formula, symmetry, case, method, result, observed
(0 0 1)-oriented TaNb4Se2S2 surface, C2/m, d_slab = 6.9 Å, r2SCAN, mean nearest-neighbour distance 2.562 Å; film thickness t from the outermost nuclear positions 4.922 Å; smallest interatomic separation 2.492 Å, -
Ga8Te4Se3S, P1, -, PBE0, calculated largest energy gap near the Fermi level 1.472 eV; calculated HOMO-LUMO energy gap ΔE_HL 1.472 eV, -
In6Ga2P3As5, P1, "neutral missing Ga atom (next to 1 As and 3 P), 32-site supercell", PBEsol, calculated HOMO-LUMO energy gap ΔE_HL 0.000 eV, -
TiVO3, R32, "neutral antisite Ti on the vanadium sublattice, 40-atom cell, chemical potentials of the pure elements", PBEsol, formation energy E_f -1.40 eV, -
AgF3, Im-3, "Cl substituting for F, 1 in 24", r2SCAN, N(E) within ~0.4 eV of E_F 0.275 states/eV per atom, -
Ta4GaTe3SeS4, R3m, -, PBEsol, calculated band gap E_g 0.00 eV, -
orthorhombic manganese germanium nitride, -, -, r2SCAN, largest atomic spin magnetic moment 4.047 μB, "ordered moment = 3.5 μB (for Mn, 298 K)"
Mg3HfNi4, P4/mmm, -, r2SCAN, atomic volume 14.4 Å³ per atom, -
Hf4AuZnN2, P-6m2, -, PET-MAD-S 1.6 (machine-learned potential), formation enthalpy -1.10 eV/atom, -
HfPd9Sn2, P4/mmm, "Zn substituting for Sn, 1 in 4", HSE06, N(E) within ~0.4 eV of E_F 0.234 states/eV per atom, -
(1 1 0)-oriented Y5P4S surface, I4/m, d_slab = 12.5 Å, PBEsol, vacuum work function 3.51 eV, -
CuAg2Sn3Sb3, R3, -, HSE06, N(E) within ~0.4 eV of E_F 0.382 states/eV per atom, -
Ti3W3Al2, R32, "(10-10) surface, 10.2 Å film", SevenNet-l3i5 (machine-learned potential), surface energy 2.67 J/m^2, -
ZnTe (zinc telluride), Pmmn, "(0 0 1) slab, d_slab = 8.6 Å", PBEsol, calculated band gap E_g 0.00 eV, bulk ZnTe (F-43m): band gap = 2.3 eV (bulk)
(1 0 0)-oriented MnCoNi2 surface, I4/mmm, d_slab = 3.5 Å, r2SCAN, net spin moment 1.89 μ_B/atom, -
HfZr4C5, I4/mmm, -, SG4, N(E) within ~0.2 eV of E_F 0.143 states/eV per atom, -